Simulation summary

crystal	symmetry	theory	result
Si1 Sn3 Zr5	P63/mcm, #193	r2SCAN+rVV10	width of the hyperbolic energy window 0.00 eV; C* 5; CIE L* 76; redness (a*) 1; b* color value (+ yellow, − blue) 5; minimum plasma frequency over polarization directions 2.17 eV
HgSnSe	Cmme	r2SCAN+rVV10	width of the hyperbolic energy window 0.00 eV; C* 3; CIE L* 80.2; redness (a*) -2; b* color value (+ yellow, − blue) -2; minimum plasma frequency over polarization directions 2.99 eV
Au3 Cs1 Ga2	Pnma, #62	r2SCAN	width of the hyperbolic energy window 0.00 eV; C* 2.9; CIE L* 79; redness (a*) -1; b* color value (+ yellow, − blue) 3; minimum plasma frequency over polarization directions 1.94 eV
1T-TiTe2	P-3m1	r2SCAN	width of the hyperbolic energy window 0.00 eV; C* 2; CIE L* 67; redness (a*) -1; b* color value (+ yellow, − blue) -2; minimum plasma frequency over polarization directions 2.02 eV
1T-PdS2	-	r2SCAN	width of the hyperbolic energy window 0.00 eV; C* 3; CIE L* 84; redness (a*) -2; b* color value (+ yellow, − blue) -3; minimum plasma frequency over polarization directions 2.83 eV
Zr3O	P6322	r2SCAN	width of the hyperbolic energy window 0.00 eV; C* 3; CIE L* 78; redness (a*) -3; b* color value (+ yellow, − blue) 0.0; minimum plasma frequency over polarization directions 1.86 eV
Ba4 O40 Ta25	P2/m, #10	r2SCAN	width of the hyperbolic energy window 0.00 eV; C* 2; CIE L* 64; redness (a*) -2; b* color value (+ yellow, − blue) 0.0; minimum plasma frequency over polarization directions 1.48 eV
B2 Hf1 Ni2	I4/mmm, #139	r2SCAN	width of the hyperbolic energy window 0.00 eV; C* 10; CIE L* 80; redness (a*) 1; b* color value (+ yellow, − blue) 10; minimum plasma frequency over polarization directions 3.87 eV
Re2 V13	P-1, #2	r2SCAN	width of the hyperbolic energy window 0.00 eV; C* 3; CIE L* 79.2; redness (a*) -1; b* color value (+ yellow, − blue) 3; minimum plasma frequency over polarization directions 4.59 eV
In2 O1 Y4	I4/mmm, #139	r2SCAN	width of the hyperbolic energy window 0.00 eV; C* 6; CIE L* 73; redness (a*) 6; b* color value (+ yellow, − blue) 3; flat-surface absorptance averaged over the solar spectrum 48 %
Be1 Cu3	P4/mmm, #123	r2SCAN	width of the hyperbolic energy window 0.00 eV; C* 11; CIE L* 91; redness (a*) 3; b* color value (+ yellow, − blue) 10; minimum plasma frequency over polarization directions 8.46 eV
Heusler TmAg2In	-	r2SCAN	width of the hyperbolic energy window 0.00 eV; C* 8; CIE L* 82; redness (a*) -2; b* color value (+ yellow, − blue) 7; minimum plasma frequency over polarization directions 5.09 eV
Fe13 Pb2	P-1, #2	r2SCAN	width of the hyperbolic energy window 0.00 eV; C* 3; CIE L* 78.2; redness (a*) 1; b* color value (+ yellow, − blue) 3; minimum plasma frequency over polarization directions 4.15 eV
NiInSb	F-43m	r2SCAN+rVV10	width of the hyperbolic energy window 0.00 eV; C* 8; CIE L* 84; redness (a*) -2; b* color value (+ yellow, − blue) 8; minimum plasma frequency over polarization directions 5.10 eV
Mo2 W1	Fmmm, #69	r2SCAN	width of the hyperbolic energy window 0.00 eV; C* 1; CIE L* 80.7; redness (a*) 1; b* color value (+ yellow, − blue) 0.0; minimum plasma frequency over polarization directions 7.59 eV
LaAu3In4	P4/mmm	r2SCAN+rVV10	width of the hyperbolic energy window 0.00 eV; C* 3; CIE L* 81; redness (a*) 1; b* color value (+ yellow, − blue) -2; minimum plasma frequency over polarization directions 3.82 eV
LuPt2Si2	I4/mmm	r2SCAN	width of the hyperbolic energy window 0.00 eV; C* 4; CIE L* 76; redness (a*) 1; b* color value (+ yellow, − blue) 4; minimum plasma frequency over polarization directions 4.80 eV